Computed values

1. AuAl$_2$ (Fm$\bar{3}$m), free-standing [100] NW (diameter 0.96 nm), 24 atoms per unit cell, composition Al$_{16}$Au$_8$: r2SCAN meta-GGA (remark: this method missed its lab check on elements' work functions) work function 4.49 eV
2. IrSi (Pnma), free-standing [100] NW (diameter 0.81 nm), 20 atoms per unit cell, composition Ir$_{10}$Si$_{10}$: r2SCAN meta-GGA (remark: this method missed its lab check on elements' work functions; partly reconstructed from the ideal cut; counted from a Fermi level inside its gap) work function 4.84 eV
3. Co (P6$_3$/mmc), self-supporting film (orientation (10$\bar{1}$0), thickness 2.98 nm), slab of 28 atomic layers cleaved to leave Co 0.71 Å above the underlying plane on each face: r²SCAN on rescaled PBEsol geometries (remark: this method missed its lab check on elements' work functions) work function 4.73 eV
4. RhSi (Pnma), self-supporting film (orientation (001), thickness 1.28 nm), slab of 16 atomic layers cleaved to leave Si 0.93 Å above the underlying Rh plane on each face: RPBE on rescaled r²SCAN geometries (remark: this method missed its lab check on elements' work functions) work function 4.62 eV
5. TiSi$_2$ (Cmcm), free-standing [001] NW (diameter 0.45 nm), 4 atoms per unit cell, composition TiSi$_3$: RPBE on rescaled r²SCAN geometries (remark: this method missed its lab check on elements' work functions; partly reconstructed from the ideal cut) work function 4.07 eV
6. layer of adsorbed AlCl on aluminum-terminated Ni$_2$Al$_3$ (10$\bar{1}$1), lateral cell area: 1.21 nm²: rev-vdW-DF2 (remark: lies above a mixture of thinner and denser layers in rev-vdW-DF2) work function at a coverage of 4.1 per nm² 5.40 eV
7. Al$_3$Ti (I4/mmm), free-standing [001] NW (diameter 0.43 nm), Al3Ti-type (D022), 8 atoms per axial period, composition Al$_6$Ti$_2$: PBEsol on rescaled r²SCAN geometries (remark: this method missed its lab check on elements' work functions; partly reconstructed from the ideal cut) work function 3.69 eV
8. CuAl$_2$ (I4/mcm), self-supporting film (orientation (101), thickness 0.75 nm), 12 atomic layers thick, terminated on each side by Al 0.34 Å above the next Cu plane before relaxation, ordered top-side F adsorption at 4.3×10¹⁴ atoms/cm²: PBEsol on rescaled r²SCAN geometries (remark: this method missed its lab check on elements' work functions) WF (avg. of top and bottom faces) 4.88 eV
9. TaP (I4$_1$md), free-standing [110] NW (diameter 1.57 nm), 58 atoms per unit cell, composition Ta$_{29}$P$_{29}$: RPBE on rescaled r²SCAN geometries (remark: this method missed its lab check on elements' work functions; partly reconstructed from the ideal cut) work function 4.07 eV
10. an adlayer of dmbd on Al/Ru-terminated RuAl(110), 1.77 nm² cell, dmbd: 2,3-dimethylbutadiene: rev-vdW-DF2 (remark: at best metastable in rev-vdW-DF2; a forced packing, past saturation) work function at a coverage of 4.5 per nm² 3.27 eV, Δq$_{Bader}$ per adsorbate (mean, negative for electron gain) at 4.5 nm⁻² -0.71 e
11. I-covered W(110) at a coverage of 10.6 I atoms/nm², starting from the clean surface, A = 0.85 nm² per surface cell: RPBE//r²SCAN+rVV10 (remark: a rebuilt layer, which a real surface needn't reach; r2SCAN+rVV10 missed its lab check on level shifts) work function 5.10 eV, modification-induced work function change, ΔΦ 0.46 eV
12. Re (P6$_3$/mmc), free-standing [10$\bar{1}$0] NW (diameter 1.05 nm), 28 atoms per unit cell: RPBE on rescaled r²SCAN geometries (remark: this method missed its lab check on elements' work functions) work function 4.31 eV
13. Ta$_2$N (P$\bar{3}$m1), self-supporting film (orientation (0001), thickness 0.98 nm), slab of 6 atomic layers cleaved to leave Ta 1.26 Å above the underlying N plane on each face: PBEsol on rescaled r²SCAN geometries (remark: this method missed its lab check on elements' work functions) work function 4.98 eV
14. initially bare Pd(100), after adsorbing 19.8 Cl per nm², 1.21 nm² cell: r²SCAN+rVV10 (remark: a rebuilt layer, which a real surface needn't reach; its electronic state is in doubt; r2SCAN+rVV10's magnetism here may be an artefact; this method missed its lab check on level shifts) work function 6.09 eV, modification-induced work function change, ΔΦ 0.96 eV
15. Ni (Fm$\bar{3}$m), self-supporting film (orientation (100), thickness 2.94 nm), 17-atomic-layer-thick film: r²SCAN on rescaled PBEsol geometries (remark: this method missed its lab check on elements' work functions) work function 4.95 eV
16. initially bare Au(100), after adsorbing 11.9 I per nm², 1.34 nm² cell: RPBE//r²SCAN+rVV10 (remark: a lower structure may exist; a rebuilt layer, which a real surface needn't reach; r2SCAN+rVV10 missed its lab check on level shifts) work function 5.25 eV, modification-induced work function change, ΔΦ 0.40 eV
17. TaAs (I41md), free-standing 1.86 nm diameter [100] nanowire, 54 atoms per repeat, as Ta27As27: RPBE on rescaled r²SCAN geometries (remark: this method missed its lab check on elements' work functions; partly reconstructed from the ideal cut) work function 4.05 eV
18. Br-covered Al(100) at a coverage of 0.8 Br atoms/nm², starting from the clean surface, A = 1.27 nm² per surface cell: r²SCAN+rVV10 (remark: this method missed its lab check on level shifts) work function 4.46 eV, modification-induced work function change, ΔΦ 0.04 eV
19. Os$_2$Al$_3$ (I4/mmm), free-standing [100] NW (diameter 1.34 nm), 32 atoms per unit cell, composition Al$_{19}$Os$_{13}$: r2SCAN meta-GGA (remark: this method missed its lab check on elements' work functions; magnetic here, unlike the bulk, perhaps spuriously) work function 4.35 eV
20. CoSi$_2$ (Fm$\bar{3}$m), self-supporting film (orientation (110), thickness 1.13 nm), 6 atomic layers thick, top surface covered by an ordered chlorine overlayer at 5 atoms nm⁻²: RPBE on rescaled r²SCAN geometries (remark: this method missed its lab check on elements' work functions) WF (avg. of top and bottom faces) 4.80 eV
21. S-covered Cu(100) at a coverage of 1.0 S atoms/nm², starting from the clean surface, A = 1.01 nm² per surface cell: r²SCAN+rVV10 (remark: this method missed its lab check on level shifts) work function 4.79 eV, modification-induced work function change, ΔΦ 0.19 eV
22. NiSi (Pnma), free-standing 2.04 nm diameter [010] nanowire, 92 atoms per repeat, as Ni46Si46: PBEsol on rescaled r²SCAN geometries (remark: this method missed its lab check on elements' work functions) work function 4.74 eV
23. H-covered Ru(10$\bar{1}$0) at a coverage of 26.2 H atoms/nm², starting from the clean surface, A = 0.92 nm² per surface cell: rev-vdW-DF2//r²SCAN+rVV10 (remark: r2SCAN+rVV10 missed its lab check on level shifts; r2SCAN+rVV10's magnetism here may be an artefact) work function 5.02 eV, modification-induced work function change, ΔΦ 0.00 eV
24. Al$_3$Hf (I4/mmm), self-supporting film (orientation (101), thickness 0.81 nm), D022, 9 layers thick, both faces Al-terminated, termination plane 0.90 Å over the next Al layer: r2SCAN meta-GGA (remark: this method missed its lab check on elements' work functions; partly reconstructed from the ideal cut) work function 4.12 eV